Simulation summary

S6 Sc4 Y1 (Cmcm)
functional: r²SCAN
Y-site Vzz: 9.67 ×10²¹ V/m²
EFG asymmetry (Y): 0.69

K2 O12 V1 W3 (C2/m)
functional: r2SCAN+U
effective mass mn* for electrons 6° away from the a axis: 1.2 m0
b-axis electron effective mass: 2.0 m0
electron effective mass at 6° from c*: 2.7 m0

C12H8MnN8 (P21)
functional: r2SCAN+rVV10
in-plane me*: 21 m0
density-of-states mass of conduction electrons: 15 m0
electron effective density of states (Nc) at 300 K: 1.4e+21 per cm³
energy of the next same-spin conduction band above the lowest conduction band: 0.01 eV
mh* (DOS): 22 m0
effective density of states for holes at T = 300 K: 2.6e+21 per cm³

Ba2 F6 O1 Ru1 (Cc)
functional: r²SCAN
single-crystal elastic constant C44: 33.1 GPa
single-crystal elastic constant C55: 51.1 GPa
single-crystal elastic constant C66: 30.3 GPa
single-crystal elastic constant C15: -24.5 GPa
single-crystal elastic constant C25: 8.1 GPa
single-crystal elastic constant C35: -36.9 GPa